Computed values

According to DFT-LDA, In3Al3GaP2As5 in Cm (remark: doubtful: it includes the strain energy of another functional's geometry) has an enthalpy of mixing ΔH_mix from the Cm end members In₃Al₄P₂As₅ and In₃Ga₄P₂As₅ of 1.900 meV per atom.